amorphous In-Zn-O with In:Zn = 1:3, Zn atom (bonded to 5 O; 3.99 Å from the defect) at interstitial H (charge -1; as H on metal; nearest metals Zn at 1.8 Å, Zn at 1.9 Å, In at 2.1 Å, Zn at 2.9 Å and Zn at 3.0 Å); LAK on r²SCAN geometries (remark: such values missed their lab check; a learned potential made the glass; usually not the lowest form at this charge); quadrupole coupling C_Q of ⁶⁷Zn: -21.7 MHz
InGaZnO4 (amorphous, low density, 4.75 g/cm³), Zn atom (bonded to 4 O; 2.79 Å from the defect) at interstitial H (charge +1; as a hydroxyl; nearest metals Zn at 2.5 Å, In at 2.6 Å, Ga at 2.6 Å, Zn at 2.6 Å and Zn at 2.8 Å); LAK on r²SCAN geometries (remark: such values missed their lab check; a learned potential made the glass; includes a lasting rearrangement of the glass; the sign means little, as η is near 1); quadrupole coupling C_Q of ⁶⁷Zn: 35.0 MHz
amorphous In-Zn-O with In:Zn = 1:1, Zn atom (bonded to 4 O and 1 H; to 5 O without the defect; 1.82 Å from the defect) at an O vacancy holding one H (charge +1; as H on metal; the missing O was bonded to 1 In and 3 Zn; nearest metals Zn at 1.9 Å, Zn at 2.0 Å, Zn at 2.2 Å, In at 2.4 Å and Zn at 3.0 Å); LAK on r²SCAN geometries (remark: such values missed their lab check; a learned potential made the glass); quadrupole coupling C_Q of ⁶⁷Zn: 12.3 MHz
non-crystalline In–Ga–Zn oxide with [In]:[Ga]:[Zn] = 5:1:6, Zn atom (bonded to 4 O; 3.55 Å from the defect) at an O vacancy (charge 0; the missing O was bonded to 2 In and 2 Zn; nearest metals In at 1.4 Å, Zn at 2.2 Å, Zn at 2.6 Å, Zn at 2.6 Å and In at 2.7 Å); DFT-r2SCAN (remark: such values missed their lab check; a learned potential made the glass); quadrupole coupling C_Q of ⁶⁷Zn: 11.1 MHz; field-gradient asymmetry η: 0.84
non-crystalline In–Ga–Zn oxide with [In]:[Ga]:[Zn] = 1:3:6, Zn atom (bonded to 5 O; 3.16 Å from the defect) at an O vacancy (charge +2; the missing O was bonded to 1 In, 1 Ga and 1 Zn; nearest metals Ga at 2.3 Å, Zn at 2.4 Å, In at 2.5 Å, Ga at 2.7 Å and Zn at 3.2 Å); HSE06 on r²SCAN geometries (remark: such values missed their lab check; a learned potential made the glass); quadrupole coupling C_Q of ⁶⁷Zn: 17.3 MHz
non-crystalline In–Ga–Zn oxide with [In]:[Ga]:[Zn] = 3:1:2, Zn atom (bonded to 5 O; 3.56 Å from the defect) at an O vacancy holding one H (charge +1; as H on metal; the missing O was bonded to 3 In; nearest metals In at 2.0 Å, In at 2.0 Å, In at 2.2 Å, Ga at 3.5 Å and Zn at 3.7 Å); LAK on r²SCAN geometries (remark: such values missed their lab check; a learned potential made the glass); quadrupole coupling C_Q of ⁶⁷Zn: 14.1 MHz
amorphous In-Ga-Zn oxide (In:Ga:Zn = 3:1:1), Zn atom (bonded to 4 O; 3.30 Å from the defect) at an O vacancy (charge +2; the missing O was bonded to 2 In, 1 Ga and 1 Zn; nearest metals Zn at 2.1 Å, In at 2.4 Å, Ga at 2.5 Å, In at 2.7 Å and Zn at 3.3 Å); DFT-r2SCAN (remark: such values missed their lab check; a learned potential made the glass; includes a lasting rearrangement of the glass); quadrupole coupling C_Q of ⁶⁷Zn: 19.7 MHz; field-gradient asymmetry η: 0.72
non-crystalline In–Ga–Zn oxide with [In]:[Ga]:[Zn] = 1:1:4, Zn atom (bonded to 4 O; 3.58 Å from the defect) at an O vacancy holding one H (charge -1; as H on metal; the missing O was bonded to 1 Ga and 2 Zn; nearest metals Ga at 1.9 Å, Zn at 2.0 Å, Zn at 2.5 Å, Zn at 3.5 Å and Zn at 3.6 Å); DFT-r2SCAN (remark: such values missed their lab check; a learned potential made the glass; metals trap two of the electrons, and in HSE06 such forms are almost never as stable as charge +1; includes a lasting rearrangement of the glass; the sign means little, as η is near 1); quadrupole coupling C_Q of ⁶⁷Zn: -12.9 MHz; field-gradient asymmetry η: 1
non-crystalline In–Ga–Zn oxide with [In]:[Ga]:[Zn] = 1:3:2, Zn atom (bonded to 5 O; 2.50 Å from the defect) at an O vacancy (charge +2; the missing O was bonded to 1 In, 1 Ga and 2 Zn; nearest metals In at 2.4 Å, Zn at 2.5 Å, Zn at 2.8 Å, Ga at 3.0 Å and Ga at 3.3 Å); LAK on r²SCAN geometries (remark: such values missed their lab check; a learned potential made the glass); quadrupole coupling C_Q of ⁶⁷Zn: 23.4 MHz
amorphous Ga-Zn oxide (Ga:Zn = 1:5), Zn atom (bonded to 4 O; to 5 O without the defect; 2.69 Å from the defect) at an O vacancy holding one H (charge -1; as H on metal; the missing O was bonded to 4 Zn; nearest metals Zn at 1.8 Å, Zn at 1.8 Å, Zn at 2.2 Å, Zn at 2.7 Å and Zn at 3.3 Å); DFT-r2SCAN (remark: such values missed their lab check; a learned potential made the glass; metals trap two of the electrons, and in HSE06 such forms are almost never as stable as charge +1); quadrupole coupling C_Q of ⁶⁷Zn: 17.2 MHz; field-gradient asymmetry η: 0.69
amorphous In-Zn-O with In:Zn = 1:5, Zn atom (bonded to 4 O; 3.57 Å from the defect) at interstitial H (charge +1; as a hydroxyl; nearest metals Zn at 2.4 Å, Zn at 2.5 Å, Zn at 2.6 Å, Zn at 2.6 Å and Zn at 2.7 Å); HSE06 on r²SCAN geometries (remark: such values missed their lab check; a learned potential made the glass; includes a lasting rearrangement of the glass); quadrupole coupling C_Q of ⁶⁷Zn: 9.4 MHz
amorphous Ga-Zn-O with Ga:Zn = 1:2, Zn atom (bonded to 4 O; 3.14 Å from the defect) at an O vacancy (charge 0; the missing O was bonded to 1 Ga and 3 Zn; nearest metals Zn at 1.5 Å, Ga at 1.7 Å, Zn at 2.0 Å, Zn at 3.1 Å and Zn at 3.2 Å); LAK on r²SCAN geometries (remark: such values missed their lab check; a learned potential made the glass); quadrupole coupling C_Q of ⁶⁷Zn: -27.4 MHz